According to HSE06+D3(BJ), MgAl2Se4 (R-3m) (on the lattice of MgAl2S4) has a theoretical minimum direct band gap of 2.714 eV.
According to rSCAN, HfTiMoCu (P4mm) has a N(E) within ~0.2 eV of EF of 0.876 states/eV per atom and a Fermi velocity averaged over the Fermi surface of 3.664 10⁵ m/s.
According to r2SCAN meta-GGA, CaLaLiS3 (#12) (remark: without LO-TO splitting) has a maximum zone-center phonon frequency (no LO-TO splitting) of 393 cm-1.
At the DFT (PBEsol) level, Ba2O5RbTa (#71) (+1.6% equibiaxial strain in (010), other strain components zero) shows an average high-frequency dielectric constant of 4.166, a long-wavelength index of refraction (isotropic average) of 2.041 and a lowest q = 0 optical phonon frequency ν_opt (minus sign if imaginary) of 32.28 cm-1.
At the r2SCAN meta-GGA level, Hg4CdSeTe4 (R3m) (on the lattice of Hg4ZnSeTe4) (remark: without LO-TO splitting) shows a maximum zone-center phonon frequency (no LO-TO splitting) of 169 cm-1.
At the r2SCAN meta-GGA level, Ca3PbSn2Te6 (#12) (remark: without LO-TO splitting) shows a maximum zone-center phonon frequency (no LO-TO splitting) of 162 cm-1.
At the DFT (PBEsol) level, C2VW (#174) shows an elastic modulus C33 of 675.0 GPa, an elastic modulus C44 of 127.0 GPa, a Hill-averaged Poisson ratio of 0.304, a longitudinal wave speed cL in a polycrystal of 6.952 km s⁻¹, a polycrystalline transverse sound velocity of 3.692 km s⁻¹ and an elastic Debye temperature θD of 562.3 K.
According to DFT (PBEsol), Mg2SnGeP4 (I-4) (remark: doubtful) has a me* of 0.21 m_e.
According to DFT (PBEsol), ordered CuGa0.5Al0.5SeS (#1) (remark: doubtful) has a static dielectric constant of 11.
According to HSE06 hybrid DFT, δ-WN (P-6m2) (remark: without LO-TO splitting) has a maximum zone-center phonon frequency (no LO-TO splitting) of 502 cm-1.
At the DFT-LDA level, Si5Sn (P3m1) shows a VRH shear modulus G of 51.59 GPa, a Young's modulus E in the Hill approximation of 128.3 GPa, an elastic modulus C11 of 154.5 GPa, an elastic modulus C12 of 52.36 GPa, an elastic modulus C13 of 39.91 GPa and an elastic modulus C33 of 176.8 GPa.
According to BEEF-vdW, Ge4MoV (#12) has an E_f of -0.1 eV per atom.